Calculated properties

hafnon (HfSiO4), N_O-Si_Hf complex, charge 0, spin 1/2, about Cs symmetry, nucleus: O with 1 Si at 1.63 Å and 2 Hf at 2.11 to 2.27 Å, 2.92 Å from the atom with the most spin, mean of 2 alike by PBEsol on HSE06 geometries => ¹⁷O A_iso -3.83 MHz, A_dip(¹⁷O) (A∥ = A_iso + 2A_dip) -3.28 MHz, N↑ − N↓ in the atom's Voronoi cell 0.020 electrons
zinc-blende GaAs in F-43m, Ga on As's site, net spin 0 μB at charge 0 and 1 μB at charge -1 by HSE (remark: the spin is unsure; from an extrapolated curve; such barriers missed their lab check, and real ones can be far lower) => ΔEb for electron capture, q = 0 (classical, from potential energy curves along the configuration coordinate) 0.07 eV
gaseous As(NEtMe)2(OH), name: bis(ethylmethylamino)(hydroxy)arsine by r2SCAN-D4//ωB97X-D3(BJ) (remark: not checked against measurements; the ion is at best metastable) => adiabatic electron affinity -0.44 eV, anion VDE 1.07 eV
bare C54-phase TiSi2(001), Cl atom (bonded to Ta) of intact adsorbed TaCl5, θ = 0.64 nm⁻² by r2SCAN ΔSCF on r2SCAN+rVV10 geometries (remark: not checked against measurements; the thin slab distorts; the surface is metastable, as it has a lower form; at best metastable, as a reacted form is lower) => initial-state part of the Cl 2p3/2 shift (relative to Cl bonded to Ta in gaseous TaCl5, a mean over 5 such atoms, after adding the adsorbate-free surface's work function) -3.07 eV
S on Si's site with added H near the interface of SiO2 on Si0.75Ge0.25(001) strained to Si, 3.9 angstroms inside the Si0.75Ge0.25 from interface 1 by TASK (remark: one site in one model; one charge is only metastable; the same calculation in HSE06 missed its lab check) => (0/-1) charge transition level above the VBM of Si0.75Ge0.25 0.88 eV
aqueous cleavage of the Sn-O bond of Sn(OH)3-OZn(OH)(H2O)2 (a cluster model of an oxide of In, Ga, Zn or Sn, such as IGZO or ITO) by H2O2 (keeping its O-O bond), 3 extra explicit H2O, [etchant] = 1 M, incoming ligand coordinates to the metal first by ωB97M-V/SMD//B3LYP-D4 (remark: this method missed its lab check; the change with temperature is unreliable; the metal has fewer neighbors than in many solids, so may react far more easily than its film; the metal may hold too few waters; ωB97M-V's barriers on metals are below measured ones; forms with a further bridge, which can be much lower, were left out) => Δ‡G at 80 °C (greatest increase from the reactants or any preceding local minimum) 52.0 kJ mol⁻¹, log₁₀(k_TST/s⁻¹) per bond (80 °C, [etchant] = 1 M) 5.2
a-InGaZnO4 at a low density of 5.53 g/cm³, O atom (neighbours Zn at 1.93 Å (which has 5 O), Zn at 1.95 Å (5 O), Ga at 1.98 Å (5 O), Zn at 2.36 Å (5 O)), melt-quench model no. 5, without defects, 1 eV smearing, energy calibration from the experimental ZnO peak position by r2SCAN with half a core hole (remark: not checked against measurements; a learned potential made the glass) => oxygen K-edge photoabsorption cross section at peak 1 of 3 0.96 Mb, σ_abs at O K-edge peak 2 of 3 0.80 Mb, peak absorption cross section σ_peak at the oxygen K edge (3rd peak out of 3) 0.91 Mb
lone Mn atom adsorbed on Mo(110) with both in-plane lattice constants expanded by 3% by transition-state theory on RPBE with r2SCAN+rVV10's prefactor (remark: not checked against measurements) => jump rate per path along the easiest diffusion direction at 25 °C 1.3e+08 s⁻¹, jump rate per path along the easiest diffusion direction at 100 °C 9.1e+08 s⁻¹, jump rate per path along the easiest diffusion direction at 250 °C 8.5e+09 s⁻¹, jump rate per path along the easiest diffusion direction at 400 °C 2.9e+10 s⁻¹